formula & space group & system & method & remark & result & observed \\
\hline
AgCu5Sn2 & Pm & +1% biaxial strain in the (001) plane & RPBE & - & density of states N(E) averaged over approximately E$_F$ ± 0.2 eV 0.264 states/eV per atom & - \\
ZrNbO$_4$ & No. 123 & - & DFT (r2SCAN) & - & density of states N(E) averaged over approximately E$_F$ ± 0.2 eV 0.752 states/eV per atom & - \\
TiCrCo4 & F-43m & -1.5% biaxial strain in the (001) plane & DFT-PBE & - & density of states N(E) averaged over approximately E$_F$ ± 0.2 eV 1.436 states/eV per atom; spin polarization near the Fermi level -12.10 %; highest spin magnetic moment among all atomic sites 2.331 Bohr magnetons; E$_{strained}$ − E$_{unstrained}$ 4.721 meV per atom; average in-plane normal stress (+ tensile, − compressive) -4.068 GPa & - \\
Cd7Si & P4/mmm & - & DFT-PBE & doubtful & density of states N(E) averaged over approximately E$_F$ ± 0.2 eV 0.407 states/eV per atom & - \\
La$_2$ScTiO$_6$ & No. 225 & - & DFT-PBEsol & - & density of states N(E) averaged over approximately E$_F$ ± 0.2 eV 0.420 states/eV per atom & - \\
Mn3Co3GaGe & P4mm & +2% uniaxial strain along [001] & DFT-PBEsol & - & density of states N(E) averaged over approximately E$_F$ ± 0.2 eV 0.931 states/eV per atom; spin polarization near the Fermi level 2.59 %; highest spin magnetic moment among all atomic sites 2.228 Bohr magnetons; E$_{strained}$ − E$_{unstrained}$ 0.637 meV per atom; uniaxial stress (tension positive) 0.758 GPa & - \\
NaAuCl2 & Amm2 & at 1 GPa & DFT-PBEsol & - & density of states N(E) averaged over approximately E$_F$ ± 0.2 eV 0.095 states/eV per atom & - \\
Mo$_2$N & No. 141 & - & DFT-PBE & - & density of states N(E) averaged over approximately E$_F$ ± 0.2 eV 0.669 states/eV per atom & - \\
B2 ScRu & Pm-3m & at 2 GPa & DFT-PBE & - & density of states N(E) averaged over approximately E$_F$ ± 0.2 eV 0.933 states/eV per atom; mean carrier speed at the Fermi energy 5.094 10⁵ m/s & - \\
rock-salt TiN & No. 225 & - & DFT-PBEsol & - & density of states N(E) averaged over approximately E$_F$ ± 0.2 eV 0.403 states/eV per atom; arithmetic mean of the Voigt and Reuss shear moduli 199.4 GPa; Young's modulus E in the Hill approximation 489.9 GPa; single-crystal elastic constant C11 640.1 GPa; single-crystal elastic constant C12 131.1 GPa; single-crystal elastic constant C44 169.2 GPa & shear modulus = 173 GPa (Brillouin scattering), Young's modulus = 340 GPa, C11 = 631 GPa (cubic), C12 = 165 GPa (cubic), C44 = 163 GPa (cubic) \\
gray tin (Sn) & - & +1.6% axial strain in the [001] direction & DFT-PBE & - & density of states N(E) averaged over approximately E$_F$ ± 0.2 eV 0.091 states/eV per atom; E$_{strained}$ − E$_{unstrained}$ 0.977 meV per atom; uniaxial stress (tension positive) 0.572 GPa & - \\
PbHfCSn & No. 25 & at the lattice parameters of PbVCSn & r²SCAN+rVV10 & - & density of states N(E) averaged over approximately E$_F$ ± 0.2 eV 0.465 states/eV per atom & - \\
Hf$_2$TiSe$_6$ & No. 164 & - & DFT (LDA) & doubtful & density of states N(E) averaged over approximately E$_F$ ± 0.2 eV 0.179 states/eV per atom & - \\
Nb$_4$Ga$_3$Al & No. 47 & - & DFT-PBEsol & - & density of states N(E) averaged over approximately E$_F$ ± 0.2 eV 0.541 states/eV per atom & - \\
MnSi & No. 194 & initially NiAs-type & DFT (r2SCAN) & - & density of states N(E) averaged over approximately E$_F$ ± 0.2 eV 0.581 states/eV per atom; mean carrier speed at the Fermi energy 4.022 10⁵ m/s; spin polarization near the Fermi level -21.90 %; highest spin magnetic moment among all atomic sites 2.226 Bohr magnetons & MnSi (B20, P213): ordered moment = 0.4 μB (for Mn, approximate, low-temperature helical phase) \\
NbTaSeTe$_3$ & No. 156 & - & rev-vdW-DF2 & - & density of states N(E) averaged over approximately E$_F$ ± 0.2 eV 1.011 states/eV per atom & - \\
HfZrTaS$_6$ & - & two-dimensional (2D) nanosheet, strained +1.5% along both in-plane axes & DFT-PBEsol & - & density of states N(E) averaged over approximately E$_F$ ± 0.2 eV 0.364 states/eV per atom & - \\
Ga$_2$B$_2$N$_3$P & No. 156 & - & PBE+D3(BJ) & - & density of states N(E) averaged over approximately E$_F$ ± 0.2 eV 0.257 states/eV per atom & - \\
PtNi$_3$GeSi$_3$ & No. 6 & - & DFT (LDA) & - & density of states N(E) averaged over approximately E$_F$ ± 0.2 eV 0.296 states/eV per atom & - \\
MoAs & No. 109 & -1% (001) biaxial strain & DFT-PBEsol & - & density of states N(E) averaged over approximately E$_F$ ± 0.2 eV 0.719 states/eV per atom; mean carrier speed at the Fermi energy 3.291 10⁵ m/s; E$_{strained}$ − E$_{unstrained}$ 3.395 meV per atom; average in-plane normal stress (+ tensile, − compressive) -3.350 GPa & - \\
FeCo$_2$ & No. 164 & - & PW91 & - & density of states N(E) averaged over approximately E$_F$ ± 0.2 eV 0.984 states/eV per atom; mean carrier speed at the Fermi energy 3.118 10⁵ m/s; spin polarization near the Fermi level -62.22 %; highest spin magnetic moment among all atomic sites 2.481 Bohr magnetons & - \\
HfWC$_2$ & No. 166 & - & DFT (LDA) & - & density of states N(E) averaged over approximately E$_F$ ± 0.2 eV 0.284 states/eV per atom; mean carrier speed at the Fermi energy 5.985 10⁵ m/s & - \\
PbGe & I-4m2 & - & DFT-PBE & - & density of states N(E) averaged over approximately E$_F$ ± 0.2 eV 0.501 states/eV per atom; mean carrier speed at the Fermi energy 11.78 10⁵ m/s & - \\
Ge2Ga2Te5 & P-3m1 & +2.4% biaxial strain in the (0001) plane, other dimensions held & rev-vdW-DF2 & doubtful & density of states N(E) averaged over approximately E$_F$ ± 0.2 eV 0.379 states/eV per atom; E$_{strained}$ − E$_{unstrained}$ 9.274 meV per atom & - \\